| Crystal | Symmetry | Case | Method | Remark | Formation energy [eV] |
|---|---|---|---|---|---|
| B19 TiPt | Pmma | neutral Pt vacancy, 32-atom cell, Ti-rich | rev-vdW-DF2 | doubtful: it includes the strain energy of another functional's geometry | 1.36 |
| titanium disulphide | - | neutral titanium vacancy (V_{Ti}) in a sheet, in the titanium-rich limit, using a cell of 48 atoms | r²SCAN | doubtful: it includes the strain energy of another functional's geometry | 8.16 |
| CsCl-type RhAl | - | neutral aluminum vacancy (V_{Al}), in the rhodium-rich limit, using a cell of 32 atoms | PBEsol | - | 0.31 |
| Al5GaN6 | Cm | neutral nitrogen vacancy (V_{N}) (site 6 of 6), 36-atom host supercell, chemical potentials taken from the elemental phases | PBE | - | 5.74 |
| chalcopyrite copper indium selenide | - | neutral indium self-interstitial (In_{i}), 32-atom host supercell, chemical potentials taken from the elemental phases | PBEsol | - | 2.33 |
| GeSi5 | I-4m2 | neutral germanium vacancy (V_{Ge}), in the germanium-rich limit, using a cell of 30 atoms | PET-MAD-S 1.6 (machine-learned potential) | - | 3.85 |
| Ga3InO6 | Cm | neutral oxygen vacancy (V_{O}) (site 3 of 6), 30-atom host supercell, chemical potentials taken from the elemental phases | PBE | - | 4.02 |
| PbCl2-type barium dibromide | - | neutral barium self-interstitial (Ba_{i}), in the bromine-rich limit, using a cell of 24 atoms | TPSS | doubtful: it includes the strain energy of another functional's geometry | 9.94 |